{"compound": "cyclo-C(CHCH)CHCHCHCH_ads at the Ru(0001) surface", "method": "RPBE//rev-vdW-DF2", "remark": "the same calculation in rev-vdW-DF2 missed its lab check", "formation energy ΔEf with respect to gaseous CH4 and H2 [eV]": 7.96}